Calculated properties

When Nb3TiO8 (Cmmm) (-1.5% uniaxial strain along [010]) is calculated with MACE-MPA-0 (machine-learned potential), the volume is 11.8 Å3/atom. When trigonal PbCdS2 (P3m1) is calculated with DFT-PBE, the formation energy from the elements is -0.49 eV atom⁻¹. We ran DFT (LDA) on a sheet of ZrS2 (zirconium disulfide) (strained -1% along both in-plane axes) and found that its lowest optical-branch frequency at the BZ center (negative for an imaginary mode) is 164.1 cm⁻¹. When Mg4ZnO5 (R-3m) (+3% biaxial strain in the (10-10) plane) is calculated with DFT-PBE, the conduction-band effective mass is 0.33 m₀. When orthorhombic SnGe2HfO8 (Cmm2) is calculated with DFT-PBEsol, the m_h* (harmonic average over directions) is 1.634 m₀. When tetragonal SrBeTiPb2 (P4/nmm) (ε_biax = +0.75% in the (001) plane) is calculated with PET-OMat-S (machine-learned potential), the volume is 25.1 Å3/atom. When monoclinic MoAg (P2_1/m) is calculated with DFT (r2SCAN), the formation energy from the elements is 0.43 eV atom⁻¹. When orthorhombic LiPbAlBi2 (Pmmm) (ε_biax = +2.4% in the (001) plane) is calculated with DFT (LDA) (remark: doubtful: the k-mesh, or the interpolation on it, may be too coarse), the D(E) averaged from about 0.2 eV below to about 0.2 eV above E_F is 0.565 states/eV per atom.